Simulation summary

compound	system	method	result
TS2 (aqueous Si–O cleavage by NH₂O⁻, Si(OSiH₃)₂F-OSiH₃ cluster model of SiO₂)	3 further explicit waters, etchant at 1 mol/L, associative path; at this point: Si-O forms	ωB97M-V/SMD//B3LYP-D4	Si-O Wiberg bond order (bond to the leaving group) 0.59; intrinsic atomic orbital charge on the central Si 1.86 e; intrinsic atomic orbital charge on the leaving O -1.02 e; Si-O Wiberg bond order (forming bond) 0.09
the third transition state in the aqueous cleavage of the Si-O bond of Si(OSiH3)2(OH)-OSiH3 (a cluster model of SiO2) by HF with acetic acid	3 further explicit waters, etchant at 1 mol/L, its parts already together, associative path; at this point: Si-O breaks	ωB97M-V/SMD//B3LYP-D4	Si-O Wiberg bond order (bond to the leaving group) 0.24; intrinsic atomic orbital charge on the central Si 1.94 e; intrinsic atomic orbital charge on the leaving O -0.86 e
the second intermediate in the aqueous cleavage of the Si-O bond of SiF3-OSi(OH)F2 (a cluster model of SiO2) by HF2⁻	3 further explicit waters, etchant at 1 mol/L, associative path; at this point: adduct	ωB97M-V/SMD//B3LYP-D4	Si-O Wiberg bond order (bond to the leaving group) 0.52; intrinsic atomic orbital charge on the central Si 1.99 e; intrinsic atomic orbital charge on the leaving O -1.04 e
second transition state in the aqueous cleavage of the Si-O bond of Si(CH3)(OH)2-OSiH3 (a cluster model of a low-k organosilicate) by acid hydrolysis with H3O⁺	3 further explicit waters, etchant at 1 mol/L, associative path; at this point: Si-O breaks and H transfer	ωB97M-V/SMD//B3LYP-D4	Si-O Wiberg bond order (bond to the leaving group) 0.27; intrinsic atomic orbital charge on the central Si 1.80 e; intrinsic atomic orbital charge on the leaving O -0.85 e
second intermediate in the aqueous cleavage of the Si-O bond of Si(OH)3-OB(OH)3⁻ (a cluster model of borosilicate glass) by water	3 further explicit waters, in pure water, associative path; at this point: adduct	ωB97M-V/SMD//B3LYP-D4	Si-O Wiberg bond order (bond to the leaving group) 0.39; intrinsic atomic orbital charge on the central Si 1.87 e; intrinsic atomic orbital charge on the leaving O -0.74 e
the second transition state in the aqueous cleavage of the Si-O bond of Si(OH)3-OHf(OH)3 (a cluster model of a silicate of Hf) by water	3 further explicit waters, in pure water, associative path; at this point: Si-O breaks	ωB97M-V/SMD//B3LYP-D4	Si-O Wiberg bond order (bond to the leaving group) 0.24; intrinsic atomic orbital charge on the central Si 1.89 e; intrinsic atomic orbital charge on the leaving O -0.85 e
second transition state in the aqueous cleavage of the Si-O bond of Si(OH)F2-OH by HF with H3O⁺	3 further explicit waters, etchant at 1 mol/L, its parts already together, associative path; at this point: H transfer	ωB97M-V/SMD//B3LYP-D4	Si-O Wiberg bond order (bond to the leaving group) 0.63; intrinsic atomic orbital charge on the central Si 2.03 e; intrinsic atomic orbital charge on the leaving O -0.81 e
the second transition state in the aqueous cleavage of the Si-O bond of Si(OH)2F-OSiH3 (a cluster model of SiO2) by NH2O⁻	3 further explicit waters, etchant at 1 mol/L, associative path; at this point: Si-O breaks	ωB97M-V/SMD//B3LYP-D4	Si-O Wiberg bond order (bond to the leaving group) 0.18; intrinsic atomic orbital charge on the central Si 1.94 e; intrinsic atomic orbital charge on the leaving O -1.03 e